Computed values

[r2SCAN] zinc-blende Si0.5Ge0.5 (F-43m, No. 216), Pd(Si) center, ordered alloy, charge state -2 (remark: such values missed their lab check; the ground state's spin is unsure; one k-point can split like atoms by about 0.3 eV; the frozen core may make Si's shifts 10 to 20% too large): average initial-state Si 2p core-level shift (CLS, binding-energy scale) from pristine bulk for 2 atoms in the shell 3.8 Å from the defect center, lower in value of the shell's 2 environments = -0.59 eV, Si 2p BE(defective) − BE(pristine), initial state only, 2-atom mean for the higher-valued of 2 kinds of site at 3.8 Å from the defect centre = -0.48 eV, average initial-state Si 2p core-level shift (CLS, binding-energy scale) from pristine bulk for 2 atoms in the shell 3.9 Å from the defect center, lower in value of the shell's 2 environments = -0.59 eV, Si 2p BE(defective) − BE(pristine), initial state only, 2-atom mean for the higher-valued of 2 kinds of site at 3.9 Å from the defect centre = -0.48 eV, initial-state chemical shift of the Si 2p binding energy with respect to the defect-free host, averaged over 2 atoms located 4.0 Å from the center of the defect = -0.67 eV, initial-state chemical shift of the Si 2p binding energy with respect to the defect-free host, averaged over 2 atoms located 4.1 Å from the center of the defect = -0.67 eV
[r2SCAN] 4H-SiC (P6_3mc, No. 186), (S(C)–B(Si)) defect complex, 4H structure, charge state +1, at the silicon site coordinated by 4 C at 1.88 to 1.89 Å and the carbon site coordinated by 4 Si at 1.88 to 1.90 Å (remark: such values missed their lab check; the frozen core may make Si's shifts 10 to 20% too large): initial-state chemical shift of the Si 2p binding energy with respect to the defect-free host, averaged over 2 atoms located 2.7 Å from the center of the defect = 0.93 eV, Si 2p XPS binding energy shift from the pristine host (initial-state approximation, one atom 2.8 Å away from the defect center) = 0.91 eV, initial-state chemical shift of the Si 2p binding energy with respect to the defect-free host, averaged over 5 atoms located 3.1 Å from the center of the defect = 0.32 eV, initial-state chemical shift of the Si 2p binding energy with respect to the defect-free host, averaged over 3 atoms located 3.7 Å from the center of the defect = 0.17 eV
[r2SCAN] Si, (Li(i)–Pt(Si)) defect complex, defect charge of +1 (remark: such values missed their lab check; the ground state's spin is unsure; one k-point can split like atoms by about 0.3 eV; the frozen core may make Si's shifts 10 to 20% too large): initial-state chemical shift of the Si 2p binding energy with respect to the defect-free host, averaged over 3 atoms located 2.2 Å from the center of the defect = 0.63 eV, initial-state chemical shift of the Si 2p binding energy with respect to the defect-free host, averaged over 3 atoms located 3.1 Å from the center of the defect = 0.34 eV, Si 2p binding energy shift from the defect-free crystal in the initial-state approximation, for one atom 3.6 Å from the defect centre (lower value of 2 site types at this distance) = -0.38 eV, Si 2p BE(defective) − BE(pristine), initial state only, 3-atom mean for the higher-valued of 2 kinds of site at 3.6 Å from the defect centre = 0.39 eV, initial-state chemical shift of the Si 2p binding energy with respect to the defect-free host, averaged over 3 atoms located 4.0 Å from the center of the defect = 0.32 eV, Si 2p XPS binding energy shift from the pristine host (initial-state approximation, one atom 4.9 Å away from the defect center) = 0.08 eV